First-principles data

When the gas-phase ion-pair dissociation e⁻ + SiCl₂(NH₃) → SiCl(NH₃)⁺ + Cl⁻ + e⁻ is calculated with CCSD(T)//ωB97X-D3(BJ) (remark: not checked against measurements), the E_th (thermochemical, 0 K) is 7.06 eV.
When a Hf substitutional on As (Hf_As) in monoclinic arsenic(III) selenide (space group P2₁/c) (4e site, 3-fold Se coordination, ⟨d⟩ = 2.42 Å) is calculated with DD-RSH-CAM (remark: spin-orbit coupling matters here, and is left out; less sure for a partly filled d or f shell; a charge may not be stable; this method missed its lab check), the (2-/3-) charge transition level above the VBM is 1.94 eV and the (2-/3-) charge transition level below the CBM is 0.25 eV.
We ran (RPA+rSE)@PBEsol//r2SCAN+rVV10 on the reaction HCl(g) → HCl(surface, split or whole) on Si0.5Ge0.5(100)-(2×1), with one H on each dimer atom, after adsorbing 4.9 HCl per nm² (1.23 nm² cell) (remark: r2SCAN+rVV10 missed its lab check on metals; a rebuilt layer, which a real surface needn't reach; one random arrangement of the alloy) and found that its coverage-averaged reaction energy, 0 → this coverage is -0.86 eV.
We ran transition-state theory on ωB97M(2)//PBE0-D3(BJ) on the gas-phase reaction HfCl3(NiPr2) → HfCl3(NHiPr) + propene (remark: not checked against measurements) and found that its log10 of the high-pressure-limit rate constant in s⁻¹ at 200 °C is -17.2, its log10 of the high-pressure-limit rate constant in s⁻¹ at 300 °C is -11.7 and its log10 of the high-pressure-limit rate constant in s⁻¹ at 400 °C is -7.8.
We ran r²SCAN on an In atom (with a share of the trapped electrons; neighbours O at 2.16, 2.17 and 2.32 Å; nearest metal In at 2.93 Å; 1.85 Å from the defect) at an O vacancy (charge 0; the missing O was bonded to 2 In and 1 Ga; nearest metals In at 1.8 Å, In at 2.3 Å, Ga at 3.0 Å, Ga at 3.1 Å and Ga at 3.3 Å) in a-InGaO (In:Ga = 1:1) (remark: such values missed their lab check, which had only other elements; a learned potential made the glass) and found that its QCC C_Q for In-115 is -362 MHz and its asymmetry parameter of the nuclear quadrupole interaction is 0.81.
We ran rev-vdW-DF2 on AlH₃Cl* → AlH₃* + Cl* on Ru(0001) (remark: this method missed its lab check; DFT didn't follow the whole path) and found that its E_TS − E_IS, with the adsorbed reactant as initial state is 0.78 eV.
When the gas-phase reaction Ni(EtCp)2 → Ni(EtCp)(CH3) + cyclo[C(CH2)CHCHCHCH] is calculated with RPBE//PBE0-D3(BJ) (remark: the same calculation in ωB97M-V missed its lab check on main-group barriers; a bond opens before this saddle, over an unknown barrier), the activation enthalpy at 298 K (one step) is 232.9 kJ mol⁻¹.
When an O atom (bonded to 1 In and 2 Ga; 3.81 Å from the defect) at an O vacancy holding two H (charge 0; as one H on metal and a hydroxyl; the missing O was bonded to 3 In; nearest metals In at 2.0 Å, In at 2.1 Å, In at 2.3 Å, Zn at 3.0 Å and Zn at 3.2 Å) in am-InGaZnO₄ is calculated with LAK on r2SCAN geometries (remark: such values missed their lab check; a learned potential made the glass; it may ionize in a larger cell; includes a lasting rearrangement of the glass), the ¹⁷O quadrupole coupling constant (C_Q) is 5.28 MHz.
We ran HSE06-D3(BJ)//r2SCAN+rVV10 on the etch step (*N)2SiF2 + HF(g) → (*N)SiF3 + *NH (HF breaking the Si-N back bond, with a neighbouring group of the surface as the proton's relay; once the site has reacted with 1 HF; the site also has a dative bond to *NH) on Si₃N₄ (amorphous, surface NH₂: 4.3 nm⁻², surface NH: 4.3 nm⁻²) (at the Si that starts bonded to F at 1.64, F at 1.68, N at 1.86, N at 1.96 and N at 1.97 Å, whose 1.86 Å bond breaks, 1.16 nm² cell) (remark: its edge-sharing tetrahedra may be unusually reactive; one patch of a glass that a learned potential made; one site of one small amorphous model; other bonds change too; the surface is metastable, as it has a lower form) and found that its computed band gap of the thin slab with adsorbed products, including surface states is 4.73 eV.
When the 90 O atoms in amorphous mixed oxide of indium, gallium and zinc in the atomic proportions 2:1:3 (quenched sample no. 1, free of defects) is calculated with r2SCAN with semicore states (remark: such values missed their lab check; a learned potential made the glass), the site-averaged absolute value of C_Q for ¹⁷O (all O sites) is 2.89 MHz, the mean absolute value of C_Q (e²qQ/h) for ¹⁷O at the 21 sites bound to 3 metal centres is 4.28 MHz and the mean absolute value of C_Q (e²qQ/h) for ¹⁷O at the 68 sites bound to 4 metal centres is 2.50 MHz.
We ran CCSD(T)//ωB97X-D3(BJ) on the unimolecular decomposition of CHF₂(g) to CF₂(g) and H(g) (remark: not checked against measurements) and found that its bond strength (BDE, 0 K) is 2.66 eV.
We ran optB88-vdW//r2SCAN+rVV10 on the reaction SiHCl3 → SiCl3* + H* on dried a-SiO₂ with strained, exposed Si sites and 1.4 free OH/nm² (1.45 nm² supercell) (remark: not checked against measurements; one patch of a glass that a learned potential made; the slab has a lower form) and found that its adsorbed-product state energy with respect to the isolated reactants is -1.69 eV.
When V_O near the interface of SiO₂ on Si₀.₇₅Ge₀.₂₅(001), Si₀.₇₅Ge₀.₂₅ lattice-matched in plane to Si (4.5 Å deep in the a-SiO₂ layer measured from interface 2, bonded to 2 Si) is calculated with HSE (remark: one site in one model; not converged with the cell's size; this method missed its lab check), the effective correlation energy U for defect charge q = +1 is -2.02 eV.
We ran LAK on C at O's lattice site in an m-HfO₂(010) stack between W(110) electrodes (1.4 Å from the outermost atomic plane of the electrode at interface 1, coordinated by 1 Hf and 2 W, 9.4×10¹³ cm⁻²) (remark: one site in one model; the defect moves or rebonds away from this site) and found that its ΔN_Bader of the electrode due to the defect (positive for electrons gained) is -0.57 and its Bader charge of the C atom is -1.90 e.
When the gas-phase reaction SeH(tBu) → SeH + tBu is calculated with ωB97M-V//PBE0-D3(BJ), the ΔH_diss(298 K) of the bond is 245.6 kJ mol⁻¹, the Gibbs free energy change of the reaction at 298 K and 1 bar is 196 kJ mol⁻¹, the Gibbs free energy change of the reaction at 500 K and 1 bar is 162 kJ mol⁻¹ and the Gibbs free energy change of the reaction at 700 K and 1 bar is 129 kJ mol⁻¹.
We ran r²SCAN on an In atom (bonded to 6 O; 3.57 Å from the defect) at interstitial H (charge -1; as H on metal; nearest metals Ga at 1.7 Å, Ga at 1.8 Å, In at 2.7 Å, Zn at 3.0 Å and Ga at 3.3 Å) in amorphous mixed oxide of indium, gallium and zinc in the atomic proportions 2:1:2 (remark: such values missed their lab check, which had only other elements; a learned potential made the glass; usually not the lowest form at this charge) and found that its QCC C_Q for In-115 is 172 MHz and its asymmetry parameter of the nuclear quadrupole interaction is 0.88.
When a surface Ru atom (bonded to H, 6 Al and 4 Ru, and to Si of the adsorbate; 0.1 Å above the adsorbate-free surface's top heavy atom; one of 2 alike) beside reacted SiH2Cl2 (split into ClSi (on Ru), 2 × H (on Ru) and Cl (on Al and Ru)) on bare, unpassivated (110) RuAl (θ = 1.00 nm⁻²) is calculated with PBEsol ΔSCF on r2SCAN+rVV10 geometries (remark: its lab check passed, but had no case like this; its calibration, in a metal, may not carry over; other products may be lower), the binding energy of the Ru 3d5/2 photoemission line (zero at the Fermi level, calibrated using one measured line) is 278.99 eV.
We ran r2SCAN on r2SCAN+rVV10 geometries on the reaction Si-C + NH3 → Si-NH2 + H-C of one molecule with one Si-C bond in hydrogenated a-SiCN containing 21 atom % H (Si₄₆N₃₂C₂₆H₂₈ supercell) (at one 1.92 Å bond picked for a low transition state, with the attacked Si bonded to 1 H, 1 N and 2 C, and the leaving C to 1 H and 3 Si at angles of 97°, 112° and 133° to the bond) (remark: the same calculation in r2SCAN+rVV10 missed its lab check on reaction energies; the glass is a bond-switching model; this glass's gap and easiest reactions may be those of defects) and found that its ΔE_r with respect to the isolated gas molecule and the empty glass host (exothermic if < 0) is -0.20 eV.
When one impact of a neutral 50 eV Ar atom on p(2×2)-reconstructed clean Si(100) with buckled dimers (incident along the normal, on a line that passes 1.79 Å from Si at the top and 0.84 Å from Si 1.4 Å below the top, slab at 0 K, at the moment of the greatest force on the projectile) is calculated with RPBE on r2SCAN geometries (remark: not checked against measurements; one trajectory, not a mean), the E_pot relative to the resting slab plus the isolated projectile is 16.06 eV.
We ran HSE06-D3(BJ)//r2SCAN+rVV10 on the reaction MoCl5 → MoCl4* + Cl* at a full inhibitor layer of (dimethylamino)trimethylsilane (bound by SiMe3(NMe2) + H* → SiC3H9* + C2H7N; 3.0 per nm²), less one molecule per cell, on hydroxylated m-ZrO₂(1̄11) with 4.5 bridging OH/nm² (1.33 nm² supercell) (remark: not checked against measurements; other bonds change too) and found that its adsorbed-product state energy with respect to the isolated reactants is -2.35 eV.
When the aqueous cleavage of the Hf-O bond of Hf(OH)3-OTi(OH)3 (a cluster model of doped or mixed HfO2) by water (+3 explicit H2O, pure H2O, hydrolysis) is calculated with ωB97M-V/C-PCM//B3LYP-D4 (remark: this method missed its lab check; the metal has fewer neighbors than in many solids, so may react far more easily than its film; the metal may hold too few waters; ωB97M-V's barriers on metals are below measured ones; forms with a further bridge, which can be much lower, were left out), the Gibbs free energy barrier at 25 °C (largest rise from the reactants or any preceding minimum) is 92.3 kJ mol⁻¹ and the log10 of the Eyring rate constant per bond (s⁻¹) in pure water at 25 °C is -3.4.
When the reaction CH3CHCH* → CH3CCH* + H* on N/Ti-terminated TiN(100) is calculated with rev-vdW-DF2 (remark: not checked against measurements), the reaction energy with each species adsorbed separately is 1.32 eV.
We ran rev-vdW-DF2 on SiN/Mo(321) (remark: this method missed its lab check) and found that its formation energy taking NH₃(g), SiH₄(g) and H₂(g) as reference states is -2.21 eV.
We ran r2SCAN+rVV10 on a surface Rh atom (bonded to 9 Rh, and to O and C of the adsorbate; level with the adsorbate-free surface's top heavy atom; one of 2 alike) beside intact adsorbed dicobalt hexacarbonyl tert-butylacetylene on Rh(111) (clean surface) (θ = 1.01 nm⁻²) (remark: at best metastable, as a reacted form is lower) and found that its d_min(Rh–Rh) is 2.59 Å, its length of the longest rhodium–rhodium bond is 2.75 Å, its length of the Rh-O bond to the adsorbed species is 2.19 Å and its length of the Rh-C bond to the adsorbed species is 2.31 Å.